DFT results

compound & symmetry & system & theory & remark & formation energy [eV/atom] & measured \\
\hline
ordered Hf$_{0.75}$Zr$_{0.25}$S$_{0.25}$Se$_{1.75}$ & - & 2D sheet & GGA-PBE & doubtful: it includes the strain energy of another functional's geometry & -1.41 & - \\
ordered Hf$_{0.5}$Ti$_{0.5}$VO$_{4}$ & Imm2, no. 44 & - & PW91 & doubtful: it includes the strain energy of another functional's geometry & -2.84 & - \\
Ni$_{3}$Cu$_{3}$InSn & Pmm2, no. 25 & - & r2SCAN meta-GGA & - & 0.31 & - \\
Ta3NbC4 & P-6m2 & - & GGA-PBE & - & -0.48 & - \\
B$_{2}$NP & P$\bar{6}$m2, no. 187 & - & DFT-LDA & - & 0.02 & - \\
SrCdF$_{4}$ & P4/mmm, no. 123 & - & PBE+D3(BJ) & doubtful: it includes the strain energy of another functional's geometry & -3.05 & - \\
KMoS$_{2}$ & P$\bar{1}$, no. 2 & - & GGA-PBEsol & - & -0.97 & - \\
AgSbBr$_{4}$ & R$\bar{3}$m, no. 166 & - & PET-MAD-S 1.6 (machine-learned potential) & doubtful: it includes the strain energy of another functional's geometry & -0.41 & - \\
InGa$_{4}$AlN$_{6}$ & P3m1, no. 156 & - & r2SCAN meta-GGA & doubtful: it includes the strain energy of another functional's geometry & -0.64 & - \\
RbK5Cl6 & #12 & - & GGA-PBEsol & - & -2.00 & - \\
YSc2In2N5 & P1 & - & SevenNet-l3i5 (machine-learned potential) & - & -0.99 & - \\
Al4Ga3P5As2 & R3m & - & PW91 & - & -0.54 & - \\
InGa$_{2}$Al$_{3}$As$_{6}$ & Cm, no. 8 & - & SevenNet-l3i5 (machine-learned potential) & - & -0.41 & - \\
CuGaOSe & R3m, no. 160 & - & GGA-PBEsol & - & -0.62 & - \\
moissanite-6H (silicon carbide) & - & starting from the P63mc structure & GGA-PBE & - & -0.27 & formation enthalpy -65.2 kJ/mol (6H, 298 K) \\
W3Mo3Co7 & R3m & - & BLYP & doubtful: it includes the strain energy of another functional's geometry & 0.09 & - \\